DFT results

compound; symmetry; system; theory; remark; result
Hf₂GaC; #194; slab: large; RPBE; −0.53 eV on another face; H adsorption energy (RPBE) -1.32 eV
MoGeSi(001); #129; slab: large; RPBE; -; "H adsorption energy (RPBE) 0.15 eV; Cl adsorption energy (RPBE) -0.53 eV; hydrogen adsorption energy minus chlorine adsorption energy calculated with the RPBE functional 0.68 eV"
tetragonal Mo5Si3; I4/mcm; (001) surface, slab: large; RPBE; -; H adsorption energy (RPBE) -0.68 eV
Li₅InO₄(101); #59; -; RPBE; relaxed again to a volume 8% larger than its try's; H adsorption energy (RPBE) 0.28 eV
NiPt; R-3m; (0001) surface; RPBE; -; "H adsorption energy (RPBE) -0.53 eV; RPBE Ead(OH) -0.45 eV; DFT-RPBE adsorption energy of atomic hydrogen minus that of OH -0.08 eV"
Sr2NdTaO6; P21/c; (100) surface; RPBE; -; H adsorption energy (RPBE) 0.76 eV
Rh2BiSb; P21/m; (001) surface; RPBE; -; H adsorption energy (RPBE) -0.08 eV
Th₂Ir₂Pt₄Ga(001); #2; -; RPBE; -; "H adsorption energy (RPBE) -0.19 eV; RPBE Ead(CH₃) 1.24 eV; DFT-RPBE adsorption energy of atomic hydrogen minus that of CH₃ -1.43 eV"
Ta3Sn; P4/nmm; (001) surface, slab: large; RPBE; -; H adsorption energy (RPBE) -0.19 eV
Rb₂SrSnO₄(100); #82; -; RPBE; relaxed again to a volume 9% larger than its try's; H adsorption energy (RPBE) -0.25 eV
Mg₅RhPd₅Pb(001); #47; -; RPBE; -; H adsorption energy (RPBE) -0.28 eV
NiSiTe(100); #198; -; RPBE; -; H adsorption energy (RPBE) -0.07 eV